LAK on r²SCAN geometries predicts that a Ga atom (bonded to 6 O at 1.88 to 2.25 Å) in amorphous 3:2:1 indium-gallium-zinc oxide (melt-quench model no. 5, without defects) (remark: such values missed their lab check; a learned potential made the glass) has a ⁷¹Ga quadrupole coupling constant (C_Q) of -14.8 MHz.